{"formula": "HfO2 (amorphous, 6.7 surface F per nm²)", "case": "reaction F* + MoO2Cl2 → MoO2FCl2* (bound by one of its O in the place of that F), A = 1.19 nm², P = 10 Pa", "xc": "transition-state theory on r²SCAN+rVV10", "remark": "this method missed its lab check on sticking probabilities; a lower path may exist; includes a rearrangement of the surface; one patch of a glass that a learned potential made; the slab has a lower form; with estimated vibrations", "log₁₀ of the Arrhenius prefactor for the surface reaction starting from the adsorbed state, in s⁻¹, at 250 °C": 12.9, "log10 of the forward rate constant from the adsorbed state (s⁻¹) at 250 °C": 1.9}
{"formula": "bare Ru(0001)", "case": "reaction [C5H6O2]H* + CoCp2 → [C5H6O2]Co(C5H5)* + CpH (CoCp2 = bis(cyclopentadienyl)cobalt) at a full inhibitor layer of acetylacetone (enol) (bound by Hacac → C5H7O2* + ½ H2; 2.5 per nm²), less one molecule per cell,, 1.57 nm² cell, gas at 10 Pa", "xc": "transition-state theory on r²SCAN+rVV10", "remark": "not checked against measurements; a structure isn't fully relaxed; from a constrained structure, not a true saddle; with estimated vibrations", "log₁₀ of the Arrhenius prefactor for the surface reaction starting from the adsorbed state, in s⁻¹, at 250 °C": 11.7, "log10 of the forward rate constant from the adsorbed state (s⁻¹) at 250 °C": -9.8}
{"formula": "bare TiN(100) slab", "case": "reaction GaMe3 → GaMe2* + Me* (GaMe3 = trimethylgallium) at a full inhibitor layer of butanethiol (bound by BuSH → C4H9S* + ½ H2; 5.6 per nm²), A = 1.78 nm², P = 10 Pa", "xc": "transition-state theory on r²SCAN+rVV10", "remark": "not checked against measurements; from a constrained structure, not a true saddle; its electronic state is in doubt; the inhibitors move aside, over an unknown barrier; the reference layer relaxed to a lower form; with estimated vibrations", "log₁₀ of the Arrhenius prefactor for the surface reaction starting from the adsorbed state, in s⁻¹, at 250 °C": 10.6, "log10 of the forward rate constant from the adsorbed state (s⁻¹) at 250 °C": -21.5}
{"formula": "clean (111) facet of Cu", "case": "reaction HfCp(NMe2)3 → Hf(C5H5)(NMe2)2* + NMe2* (HfCp(NMe2)3 = (cyclopentadienyl)tris(dimethylamido)hafnium) at a full inhibitor layer of butanoic acid (bound by nPrCOOH → C4H7O2* + ½ H2; 6.1 per nm²), A = 1.48 nm², P = 10 Pa", "xc": "transition-state theory on r²SCAN+rVV10", "remark": "not checked against measurements; a structure isn't fully relaxed; a surface atom is drawn up, over an unknown barrier; from a constrained structure, not a true saddle; its electronic state is in doubt; with estimated vibrations", "log₁₀ of the Arrhenius prefactor for the surface reaction starting from the adsorbed state, in s⁻¹, at 250 °C": 9.8, "log10 of the forward rate constant from the adsorbed state (s⁻¹) at 250 °C": -26.6}